Calculations on VNi₁₅Al₄ (space group #166) with DFT-r2SCAN yield a root-mean-square Fermi velocity of 2.00 10⁵ m/s, a plasma frequency along a of 2.64 eV, a plasma frequency along b of 2.64 eV and a plasma frequency along c of 2.22 eV.

With DFT-r2SCAN, we obtain for Cu₂HfIn (space group #194) a root-mean-square Fermi velocity of 5.41 10⁵ m/s, a plasma frequency along a of 3.59 eV, a plasma frequency along b of 3.59 eV and a plasma frequency along c of 4.19 eV.

With DFT-r2SCAN, we obtain for UV₂Al₂₀ (space group #227) a root-mean-square Fermi velocity of 2.67 10⁵ m/s, a plasma frequency along a of 2.12 eV, a plasma frequency along b of 2.12 eV and a plasma frequency along c of 2.12 eV.

With DFT-r2SCAN, we obtain for Sc₅Rh₄Ag (space group #123) a root-mean-square Fermi velocity of 5.51 10⁵ m/s, a plasma frequency along a of 4.09 eV, a plasma frequency along b of 4.09 eV and a plasma frequency along c of 4.32 eV.

With DFT-r2SCAN, we obtain for Ni₃Al₁₃ (space group #161) a root-mean-square Fermi velocity of 4.03 10⁵ m/s, a plasma frequency along a of 3.21 eV, a plasma frequency along b of 3.21 eV and a plasma frequency along c of 3.34 eV.

With DFT-r2SCAN, we obtain for Y₃Ni₅Al₁₉ (space group #63) a root-mean-square Fermi velocity of 4.27 10⁵ m/s, a plasma frequency along a of 3.76 eV, a plasma frequency along b of 2.30 eV and a plasma frequency along c of 1.81 eV.

With DFT-r2SCAN, we obtain for Mg₃Ta₂Al₁₈ (space group #227) a root-mean-square Fermi velocity of 3.45 10⁵ m/s, a plasma frequency along a of 2.38 eV, a plasma frequency along b of 2.38 eV and a plasma frequency along c of 2.38 eV.

With DFT-r2SCAN, we obtain for LaNi2Al3 (space group Cmcm) a root-mean-square Fermi velocity of 4.02 10⁵ m/s, a plasma frequency along a of 3.76 eV, a plasma frequency along b of 2.93 eV and a plasma frequency along c of 2.89 eV.